Within r2SCAN with HSE06 band edges, a Nb-on-Ti substitution in Pb2ZrTiO6 [P4mm, no. 99] (defect formation energy minimized over growth conditions) (remark: further charges may be stable) is found to have a defect formation energy E^f for a mid-gap Fermi level of -0.39 eV. Within r2SCAN with HSE06 band edges, Sb on Sn's site in Sn(SeO3)2 [P21/c] (in the growth that favours it most) is found to have a defect formation energy E^f for a mid-gap Fermi level of 0.07 eV. Within r2SCAN with HSE06 band edges, a Zr-on-Hf antisite defect in HfZr3O8 [I-42m, no. 121] (defect formation energy minimized over growth conditions) is found to have a defect formation energy E^f for a mid-gap Fermi level of -0.07 eV. A Si-on-Ge substitution in rutile GeO2 (defect formation energy minimized over growth conditions) was studied in r2SCAN with HSE06 band edges, where its defect formation energy E^f for a mid-gap Fermi level equals 0.69 eV. An Y-on-Sc antisite defect in Y2ScN3 [P-3m1, no. 164] (defect formation energy minimized over growth conditions) was studied in r2SCAN with HSE06 band edges, where its defect formation energy E^f for a mid-gap Fermi level equals -0.09 eV. Mn on Er's site in TbErAg2Se4 [Cmm2] (in the growth that favours it most) was studied in r2SCAN with HSE06 band edges (remark: further charges may be stable), where its defect formation energy E^f for a mid-gap Fermi level equals -0.01 eV. Tb on Nb's site in baddeleyite-type NbON [P21/c] (in equilibrium with the phases into which the crystal would decompose) was studied in r2SCAN with HSE06 band edges, where its defect formation energy E^f for a mid-gap Fermi level equals 5.15 eV. The K interstitial in beta-Ga2O3 [C2/m, no. 12] (defect formation energy minimized over growth conditions) was studied in r2SCAN with HSE06 band edges, where its defect formation energy E^f for a mid-gap Fermi level equals 4.53 eV.